We ran r²SCAN on Th₂Ni₇ (R3̄m, No. 166) and found that its bulk modulus is 158 GPa. We ran RPBE on Cs₅AuBi₂(0001) (R3̄m, No. 166) (remark: relaxed again to a volume 14% larger than its try's) and found that its adsorption energy of C by RPBE is 5.20 eV.